Simulation summary

1. TeF5 → TeF4 + F (gas phase): PBE0-D3(BJ)//ωB97X-D3(BJ) (remark: not checked against measurements) bond dissociation energy at 0 K 1.71 eV
2. the gas-phase dissociation CuCp(PH3) → Cu(PH3) + Cp: B2GP-PLYP-D3(BJ)//ωB97X-D3(BJ) (remark: not checked against measurements) bond dissociation energy at 0 K 3.82 eV
3. the gas-phase dissociation Co(CO)2(NO)(OH2) → Co(CO)2(NO) + H2O: ωB97M-V//ωB97X-D3(BJ) (remark: not checked against measurements; spin-contaminated) bond dissociation energy at 0 K 0.53 eV
4. gas-phase dissociation W(OMe)3 → W(OMe)2 + OCH3: B2GP-PLYP-D3(BJ)//ωB97X-D3(BJ) (remark: not checked against measurements; a ground state's spin is unsure) bond dissociation energy at 0 K 3.68 eV
5. the gas-phase dissociation BOCl2 → BCl2 + O: r2SCAN-D4//ωB97X-D3(BJ) (remark: not checked against measurements) bond dissociation energy at 0 K 5.87 eV
6. AlCl3(AsH3) → AlCl2(AsH3) + Cl (gas phase): PBE0-D3(BJ)//ωB97X-D3(BJ) (remark: not checked against measurements) bond dissociation energy at 0 K 5.03 eV
7. gas-phase dissociation PhNO2 → C6H4NO2 (SMILES O=[N+]([O-])c1[c]cccc1) + H, parent molecule: nitrobenzene: B2GP-PLYP-D3(BJ)//ωB97X-D3(BJ) (remark: not checked against measurements) bond dissociation energy at 0 K 4.91 eV
8. the gas-phase dissociation TiEtCl3 → TiCl3 + C2H5: CCSD(T)//ωB97X-D3(BJ) (remark: not checked against measurements; some of this molecule's thresholds have a large triples correction) bond dissociation energy at 0 K 2.31 eV